Formula; Symmetry; Functional; Remark; Formation energy [eV/atom]
PbCuSiP3; Cm; PBEsol; -; 0.02
GeSn6C; Amm2; PBEsol; -; 0.42
In2CAt2; P-3m1; rev-vdW-DF2; -; 0.35
Ti2MgC; R3m; SevenNet-0 (machine-learned potential); -; -0.53
UCo4Ga; F-43m; PET-OMat-S (machine-learned potential); -; -0.20
Pt2NiAl3; Fmmm; r2SCAN; -; -0.69
CaAgAs; P63mc; SevenNet-l3i5 (machine-learned potential); -; -0.77
V2Mn3CoSn2; R3m; PBEsol; -; -0.08
Ni2CoV2Si4; P3m1; OFR2; -; -0.22
Pu4YCo3; I4/mcm; BEEF-vdW; doubtful; -0.10
HfRuCl6; P-31m; r²SCAN+rVV10; -; -1.60
CrKCs2BrCl5; I4mm; LAK; doubtful: it includes the strain energy of another functional's geometry; -2.06